[MS-PBEl] CuAuPd₃ in C2/c, monoclinic: density of states within about 0.2 eV of the Fermi level = 1.049 states/eV per atom
[DD-r2SCANH] LiK₂Sb in Cmcm, orthorhombic, Vac_{K}⁰, 32-atom cell: calculated widest gap near the Fermi level = 1.266 eV, largest spin moment on one atom = 0.183 μB
[vdW-DF2] Sn₈CuY₄ in Pmm2, orthorhombic, Hf_{Y} (site 3 of 4), 1 in 8 (remark: doubtful: it includes the strain energy of another functional's geometry): substitution energy = 1.62 eV
[LDA] ordered W₀.₅Mo₀.₅S₀.₅Se₁.₅ in P2₁/m, monoclinic, atomically thin sheet, 4 layers: electron affinity = 4.11 eV
[vdW-DF2] PbIn₂F₄, atomically thin sheet: electron affinity = 2.80 eV
[SG4] V₅Ge (100) in Cmmm, orthorhombic, 8.2 Å film (remark: doubtful: it includes the strain energy of another functional's geometry): surface energy = 2.62 J/m2
[GGA-PBEsol] PtCoWTi in Pmmm, orthorhombic, Sc_{Ti}, 1 in 8: density of states within about 0.4 eV of the Fermi level = 0.890 states/eV per atom
[TPSS] V₂SrBa₂O₈ in R3̄m, rhombohedral, Srᵢ⁰, 26-atom cell, from the pure elements (remark: doubtful: it includes the strain energy of another functional's geometry): formation energy = 4.97 eV